DFT results

When the N-terminated rock-salt TaN(111) / L12 Al3Sc(111) junction (listed from the bottom up, matched at 13:4 surface cells, strained by up to 1.6%, each crystal's close-packed rows turned from the last one's by 14°) is calculated with DFT-r2SCAN (remark: an idealized interface; a lower structure may exist), the net Bader charge on the lower TaN per unit interface area is -9.8 e/nm² and the net charge per unit area of the upper Al₃Sc from Bader analysis is 9.8 e/nm².
We ran DFT-r2SCAN on the N-terminated rock-salt TaN(111) / C11b MoSi2(110) junction (bottom-up sequence, lattice matching 7:3 (surface cells), largest strain 2.6%, in-plane rotation of close-packed rows 19° per successive crystal) (remark: an idealized interface) and found that its net Bader charge on the lower TaN per unit interface area is -6.0 e/nm² and its net charge per unit area of the upper MoSi₂ from Bader analysis is 6.0 e/nm².